DFT results

crystal & space group & method & result \\
\hline
YMg$_{5}$Al$_{9}$C$_{10}$ & No. 8 & r²SCANh & theoretical direct gap E$_{g}$^dir 1.82 eV; theoretical band gap in the presence of spin-orbit coupling 1.81 eV; D$_{calc}$ 3.21 g cm⁻³; signed distance to the hull of all other phases (positive above) 44 meV per atom \\
Au$_{2}$Cr$_{3}$Hf$_{4}$Si$_{3}$O$_{24}$ & No. 1 & hybrid DFT (HSE06) & theoretical direct gap E$_{g}$^dir 1.54 eV \\
KGaAl2SnP4 & P63mc & hybrid DFT (HSE06) & theoretical direct gap E$_{g}$^dir 1.97 eV \\
Cs$_{4}$HgCdSn$_{2}$ & No. 2 & hybrid DFT (HSE06) & theoretical direct gap E$_{g}$^dir 0.67 eV \\
MgSiTeO$_{6}$ & No. 149 & hybrid DFT (HSE06) & theoretical direct gap E$_{g}$^dir 5.55 eV; D$_{calc}$ 4.97 g cm⁻³ \\
Al2TeO6 & P42/mnm & hybrid DFT (HSE06) & theoretical direct gap E$_{g}$^dir 4.41 eV; theoretical band gap in the presence of spin-orbit coupling 4.41 eV; D$_{calc}$ 5.35 g cm⁻³; signed distance to the hull of all other phases (positive above) -124 meV per atom \\
La$_{3}$Cu$_{3}$Bi$_{2}$Sb$_{2}$ & No. 199 & hybrid DFT (HSE06) & theoretical direct gap E$_{g}$^dir 0.58 eV \\
Li$_{6}$MgHf$_{4}$Ir$_{4}$Sn$_{5}$ & No. 82 & DFT (r2SCAN) & theoretical direct gap E$_{g}$^dir 0.47 eV; theoretical band gap in the presence of spin-orbit coupling 0.39 eV \\
NaCuO2 & Pnma & r²SCAN+U & theoretical direct gap E$_{g}$^dir 1.77 eV \\
CuSiP & No. 160 & hybrid DFT (HSE06) & theoretical direct gap E$_{g}$^dir 1.94 eV; D$_{calc}$ 3.47 g cm⁻³; signed distance to the hull of all other phases (positive above) 161 meV per atom \\
KGaBiSb3 & Pnma & r²SCAN+rVV10 & theoretical direct gap E$_{g}$^dir 0.47 eV \\
CaCu$_{2}$O$_{3}$ & No. 65 & r²SCAN+U & theoretical direct gap E$_{g}$^dir 2.02 eV \\
tetrafluorophosphorane & No. 42 & hybrid DFT (HSE06) & theoretical direct gap E$_{g}$^dir 9.33 eV \\
Mg$_{2}$HgCdZn$_{2}$As$_{4}$ & No. 110 & hybrid DFT (HSE06) & theoretical direct gap E$_{g}$^dir 0.73 eV \\
TiPoO$_{4}$ & No. 15 & r²SCANh & theoretical direct gap E$_{g}$^dir 3.63 eV; theoretical band gap in the presence of spin-orbit coupling 2.98 eV; D$_{calc}$ 7.56 g cm⁻³; signed distance to the hull of all other phases (positive above) 21 meV per atom \\
SrCuBSe$_{3}$ & No. 4 & hybrid DFT (HSE06) & theoretical direct gap E$_{g}$^dir 3.23 eV; theoretical band gap in the presence of spin-orbit coupling 2.96 eV; D$_{calc}$ 4.51 g cm⁻³; signed distance to the hull of all other phases (positive above) 43 meV per atom \\